Calculated properties

Within RPA@r²SCAN, AuPbAs (P3m1) is found to have a heat of formation of 0.0 eV atom⁻¹.
Within GW (G0W0 from HSE06), SiC (Imm2) (P = 15 GPa) is found to have a theoretical smallest valence-to-conduction band gap at the same k-point of 2.614 eV. In the lab, SiC (3C, F-43m) at ambient pressure shows a smallest direct gap of 6.0 eV (298 K).
Within HISS, Ti2Rh (I4/mmm) (biaxially strained by -2.4% in the (001) plane) is found to have a theoretical band-gap energy of 0.0 eV. In experiments on unstrained Ti2Rh (phase not stated), the band gap is 0 eV (a metal, no gap).
PtBiTe (Pmn2_1) was studied in HSE06, where its atomic volume equals 26 Å3/atom.
Within PBEsol+DMFT, ε-Ti2N (P4_2/mnm) is found to have a maximum PM-phase persistent d-shell moment of 0.082 μ_B, a maximum equal-time d-shell moment of 1.561 μ_B and a QP mass enhancement of 1.185.
Au2Al2Se3Te (C2) (at 4 GPa) was studied in r2SCAN, where its atomic volume equals 23 Å3/atom.
Within r²SCAN+D3(BJ), PtSeTe (C2/m) is found to have an atomic volume of 23 Å3/atom.
NiCo (Pm-3m) was studied in r2SCAN, where its atomic volume equals 11 Å3/atom.